DFT results

rhombohedral C1 P3 S4 Y8 (space group R$\bar{3}$m, #166), neutral S monovacancy (V$_\text{S}$) (site 1 of 2), 32-atom cell, μ$_{i}$ = μ$_{i}$(pure element) by SevenNet-l3i5 (machine-learned potential) -> formation energy 3.87 eV
Sc2ZnVO6 (space group P1), neutral Sc vacancy (site 2 of 2), 30-atom cell by DFT-r2SCAN -> net spin magnetization integrated over the cell 0.000 μ_B, largest local magnetic moment (spin contribution) 0.000 μ_B
tetragonal Ba1 Co1 Ga6 (space group P4/mmm, #123) by DFT-r2SCAN -> average DOS within approximately ±0.4 eV of the Fermi level 0.495 states/eV per atom
Ga2 La2 Mg1, thin film exposing the (100) face, with a thickness of about 8 Å, orientation given in the ordered crystal's own axes by DFT-PBEsol -> lattice parameter a 4.583 Å, unit-cell edge length b 7.513 Å, avg. NN distance r$_{NN}$ 2.935 Å, thickness excluding van der Waals radii 5.993 Å
triclinic ordered Hf$_{0.5}$Ti$_{0.5}$S$_{2}$ (space group P$\bar{1}$, #2) by HSE06+D3 -> average volume per atom 21.0 Å3/atom
TaSnSSe3 (space group P3m1) by r2SCAN+D3(BJ) -> lattice parameter a 3.631 Å, lattice parameter c 12.30 Å
monoclinic Ag1 Au1 C4 N4 (space group P2/c, #13) by DFT-HSE06 -> calculated largest eigenvalue gap in the neighborhood of the Fermi level 4.083 eV, calculated energy of the lowest unoccupied state relative to the highest occupied state 4.083 eV
orthorhombic N2 O1 Ti2(010) (space group Cmc2$_{1}$, #36), thickness t = 12.0 Å by N12-SX -> calculated E$_{g}$^dir 3.241 eV
tetragonal Au1 In4 Rh1(101) (space group P4/mmm, #123), thickness t = 11.1 Å by DFT-r2SCAN -> avg. NN distance r$_{NN}$ 2.728 Å, extent of the slab's atomic coordinates along the surface normal 9.159 Å, shortest interatomic distance 2.684 Å
trigonal Al2 As1 B1 P2 (space group P3m1, #156), Si atom occupying an As lattice site (Si$_\text{As}$) (next to 4 Al), substituted fraction x = 1/8 by DFT-HSE06 -> calculated largest eigenvalue gap in the neighborhood of the Fermi level 0.607 eV, calculated energy of the lowest unoccupied state relative to the highest occupied state 0.000 eV
cubic I6 Rb2 Re1 (space group Fm$\bar{3}$m, #225) by SevenNet-l3i5+D3(BJ) (machine-learned potential) (remark: not the ground state) -> ΔH$_{f}$ -0.97 eV/atom
tetragonal In9 Mg2 Sn1 (space group P4/mmm, #123), neutral In monovacancy (V$_\text{In}$) (site 2 of 4), supercell of 24 atoms by DFT-PBEsol -> average DOS within approximately ±0.4 eV of the Fermi level 0.448 states/eV per atom
tetragonal Co5 Ir1 Ni1 (space group I4mm, #107), Au atom occupying an Ir lattice site (Au$_\text{Ir}$), substituted fraction x = 1/5 by DFT-r2SCAN -> substitution energy 0.58 eV
Mg12AuIn3 (space group P4/mmm), Cd substituting for In (site 1 of 2), 1 in 6 by DFT-HSE06 (remark: doubtful) -> average DOS within approximately ±0.4 eV of the Fermi level 0.385 states/eV per atom
Co3GaAl2 (space group P4/mmm), Hg substituting for Ga, 1 in 4 by DFT-HSE06 -> substitution energy 2.39 eV
Cd6S5Se (space group P-4m2), In substituting for Cd (site 1 of 3), 1 in 12 by DFT-r2SCAN -> lattice parameter a 4.215 Å, lattice parameter c 17.82 Å, average distance from the impurity site to the 4 nearest atoms 2.576 Å, relative change in mean atomic volume 1.445 %
trigonal ordered Mg$_{0.25}$Hg$_{0.125}$Zn$_{0.625}$S (space group P3m1, #156) by DFT-r2SCAN -> lattice parameter a 3.891 Å, lattice parameter c 25.70 Å
rhombohedral Ni6 Ta7 (space group R$\bar{3}$m, #166) by DFT-PBEsol -> bulk elastic modulus 235 GPa
tetragonal Ga3 Mn1 (space group P4$_{2}$/mnm, #136) by MACE-MPA-0 (machine-learned potential) -> stiffness matrix element C44 57.97 GPa, ν$_{H}$ 0.279, polycrystalline longitudinal sound velocity 4.681 km s⁻¹, transverse acoustic velocity v$_{T}$ in polycrystalline form 2.591 km s⁻¹, Debye characteristic temperature from elastic data 336.2 K
rhombohedral Be1 Cd2 Te8 Zn5 (space group R3m, #160), neutral Te antisite on the Cd site (Te$_\text{Cd}$) (site 2 of 2), supercell of 48 atoms by r2SCAN+D3(BJ) -> calculated energy of the lowest unoccupied state relative to the highest occupied state 0.427 eV
2H-CuAlO2 (space group P63/mmc), (10-10) surface, 9.9 Å film by DFT-PBEsol -> surface energy γ 1.08 J/m²
Ag2GaBO4 (space group I-4) by MACE-MPA-0 (machine-learned potential) -> stiffness matrix element C44 35.38 GPa, ν$_{H}$ 0.384, polycrystalline longitudinal sound velocity 5.115 km s⁻¹, transverse acoustic velocity v$_{T}$ in polycrystalline form 2.220 km s⁻¹, Debye characteristic temperature from elastic data 328.8 K
tetragonal Ni4 Pt5 (space group I4/mmm, #139) by DFT-PBEsol (remark: without LO-TO splitting) -> maximum zone-center phonon frequency (no LO-TO splitting) 217 cm⁻¹
monteponite (CdO), Se atom occupying a Cd lattice site (Se$_\text{Cd}$), substituted fraction x = 1/16 by r2SCAN+rVV10 -> average DOS within approximately ±0.4 eV of the Fermi level 0.066 states/eV per atom